Hg3SnSe2Br6 in C2/m / GLLB-SC / me* 0.74 m0
tetragonal scheelite bismuth vanadate / r2SCAN+SOC / me* 1.17 m0
chalcopyrite magnesium silicon phosphide, +1% strain along the [100] axis, no transverse cell relaxation / DFT-PBEsol / me* 0.35 m0
KTl2TaSe4 in I-42m / rVV10 / me* 1.06 m0
C5H4N2O3Te2 in P-1 / rVV10 (remark: doubtful: the cell isn't fully relaxed) / me* 1.92 m0
GeBiSbSe4, sheet / DFT-r2SCAN / me* 0.13 m0
Na4C4P3N in Pmm2 / DFT-r2SCAN / me* 1.21 m0
CdI2 (cadmium iodide), nanosheet / GLLB-SC / me* 0.49 m0
face-centered cubic argon, under biaxial strain of +0.8% in the (111) plane / DFT (LDA) / me* 0.50 m0 [experimental value: unstrained Ar (solid, Fm-3m): electron mass 0.45 m_e (from Wannier series of methyl iodide impurity, impurity absorption spectra)]
CdBr2 (cadmium bromide), nanosheet / DFT (LDA) / me* 0.33 m0
C4H10F4GeS2 in P21/c / HSE06+D3(BJ) / me* 3.00 m0
LiSb3O8 in P21/c / DFT-r2SCAN / me* 0.32 m0
CsBrF6 (cesium hexafluorobromate) in R-3m, -1.5% strain applied along the [0001] axis / DFT-HSE06 / me* 1.85 m0
CaIn2Te4 in I422, under biaxial strain of -1.5% in the (001) plane / DFT-r2SCAN / me* 0.24 m0
C12H9NOS2 in P21/c, under 1 GPa / r2SCAN+D3(BJ) (remark: doubtful) / me* 4.10 m0
As2S2Se in R3m, under biaxial strain of -0.5% in the (0001) plane / r2SCAN+D3(BJ) (remark: doubtful) / me* 0.23 m0
Ir2Sn2SeS in Pc, under biaxial strain of +2.4% in the (010) plane / r2SCAN+rVV10+SOC / me* 1.67 m0
Pb4Cd2O4BrCl3 in P1, under biaxial strain of +0.75% in the (010) plane / rVV10 / me* 0.50 m0
ZnGaSnAs3 in Imm2 / DFT-HSE06 / me* 0.04 m0
GaScN2 in P-3m1 / r2SCAN+rVV10 / me* 0.24 m0
InVO4 in I41/a / DFT-PBEsol / me* 1.11 m0
La4PtO8 in Cmmm, at 6 GPa / DFT-r2SCAN / me* 0.57 m0
In2AlN3 in Cm / DFT-PBEsol / me* 0.09 m0
Sn2SeO5 in P-421c / DFT-PBEsol / me* 1.38 m0